First-principles data

Compound, Case, Method, Remark, Result
amorphous Ga-Zn-O with Ga:Zn = 2:1, "O atom (bonded to 3 Ga and 1 Zn; to 2 Ga and 1 Zn without the defect; 3.85 Å from the defect) at interstitial H (charge -1; as H on metal; nearest metals Ga at 1.5 Å, Zn at 2.4 Å, Ga at 2.5 Å, Ga at 2.9 Å and Ga at 3.3 Å)", HSE06 on r2SCAN geometries, such values missed their lab check; a learned potential made the glass; usually not the lowest form at this charge, ¹⁷O C_Q 3.24 MHz
amorphous Ga-Zn oxide (Ga:Zn = 5:1), "O atom (bonded to 2 Ga and 2 Zn; 3.99 Å from the defect) at interstitial H (charge +1; as a hydroxyl; nearest metals Ga at 2.4 Å, Ga at 2.5 Å, Ga at 2.9 Å, Ga at 3.0 Å and Ga at 3.0 Å)", LAK on r2SCAN geometries, "such values missed their lab check; a learned potential made the glass; the sign means little, as η is near 1", ¹⁷O C_Q -1.70 MHz
"amorphous multicomponent oxide with In, Ga and Zn cations in a mole ratio of 3:1:1", "O atom (bonded to 3 In; 3.71 Å from the defect) at an O vacancy with one H 2.2 Å away (charge -1; as H on metal; the missing O was bonded to 4 In; the metals nearest to the vacant site are In at 1.8 Å, In at 2.0 Å, In at 2.4 Å, In at 2.6 Å and In at 3.7 Å)", r2SCAN, "such values missed their lab check; a learned potential made the glass; it may ionize in a larger cell; metals trap two of the electrons, and in HSE06 such forms are almost never as stable as charge +1", ¹⁷O C_Q 5.23 MHz; asymmetry ηQ of the quadrupole coupling tensor 0.60
"amorphous multicomponent oxide with In, Ga and Zn cations in a mole ratio of 5:1:6", "O atom (bonded to 2 In and 2 Zn; 3.22 Å from the defect) at an O vacancy with one H 2.1 Å away (charge -1; as H on metal; the missing O was bonded to 2 In and 2 Zn; the metals nearest to the vacant site are In at 1.4 Å, Zn at 2.2 Å, Zn at 2.6 Å, Zn at 2.7 Å and In at 2.7 Å)", LAK on r2SCAN geometries, "such values missed their lab check; a learned potential made the glass; the structure isn't a minimum in HSE06; it may ionize in a larger cell; metals trap two of the electrons, and in HSE06 such forms are almost never as stable as charge +1", ¹⁷O C_Q 2.46 MHz
amorphous In-Zn-O with In:Zn = 1:5, "O atom (bonded to 1 In and 3 Zn; 1.71 Å from the defect) at interstitial H (charge +1; as a hydroxyl; nearest metals Zn at 2.4 Å, Zn at 2.4 Å, Zn at 2.5 Å, In at 2.7 Å and Zn at 2.7 Å)", r2SCAN, such values missed their lab check; a learned potential made the glass, ¹⁷O C_Q -2.69 MHz; asymmetry ηQ of the quadrupole coupling tensor 0.11
amorphous In-Ga-O with In:Ga = 3:1, "O atom (bonded to 3 In and 1 Ga at 1.94 to 2.22 Å), melt-quench model no. 5, without defects", LAK on r2SCAN geometries, such values missed their lab check; a learned potential made the glass, ¹⁷O C_Q -1.53 MHz
amorphous In-Ga-Zn oxide (In:Ga:Zn = 1:4:1), "O atom (bonded to 2 In and 1 Ga; to 2 In, 1 Ga and 1 Zn without the defect; 2.51 Å from the defect) at an O vacancy (charge +2; the missing O was bonded to 1 In and 3 Ga; nearest metals Ga at 2.1 Å, Ga at 2.2 Å, Ga at 2.3 Å, In at 2.5 Å and Ga at 3.1 Å)", r2SCAN, such values missed their lab check; a learned potential made the glass; includes a lasting rearrangement of the glass, ¹⁷O C_Q 6.47 MHz; asymmetry ηQ of the quadrupole coupling tensor 0.66
amorphous In-Ga oxide (In:Ga = 1:5), "O atom (bonded to 1 In and 2 Ga; 4.00 Å from the defect) at an O vacancy holding one H (charge +1; as H on metal; the missing O was bonded to 3 Ga; nearest metals Ga at 2.0 Å, Ga at 2.1 Å, Ga at 2.2 Å, In at 3.5 Å and In at 3.7 Å)", HSE06 on r2SCAN geometries, such values missed their lab check; a learned potential made the glass, ¹⁷O C_Q 5.09 MHz